| formula | symmetry | case | theory | remark | result |
|---|---|---|---|---|---|
| m-hafnium(IV) oxide | - | La_Hf-Cu_i complex, charge -1, spin 1/2, about C1 symmetry, nucleus: O with 4 Hf at 2.10 to 2.26 Å, 2.88 Å from the atom with the most spin | DD-PBE0 on HSE06 geometries | this charge is never the stable one | ¹⁷O A_iso -15.5 MHz; anisotropic ¹⁷O hyperfine coupling constant b (A∥ = a + 2b) -7.61 MHz; eQV_zz/h at the ¹⁷O nucleus -0.65 MHz; local spin population from Voronoi analysis 0.068 electrons |
| cubic Y2O3 | Ia-3 | Al on Y's site next to interstitial H, charge 0, spin 1/2, on the Y site with 6 O at a mean 2.28 Å, about C1 symmetry, nucleus: O with 4 Y at 2.27 to 2.28 Å and 1 H at 2.59 Å, 2.59 Å from the atom with the most spin | r2SCAN on HSE06 geometries | this charge is never the stable one; in a test radical the isotropic part was over 25% off the all-electron value | ¹⁷O A_iso -14.5 MHz; anisotropic ¹⁷O hyperfine coupling constant b (A∥ = a + 2b) -7.05 MHz |